formula, system, method, remark, equilibrium charge state for any Fermi level position in the Si gap [e]
Si vacancy with added 4 H near the interface of SiO2 on Si(001) (model 3), "in the silicon, 3.4 Å away from interface 1", DFT-r2SCAN, one site in one model; shallow levels aren't counted, 0.00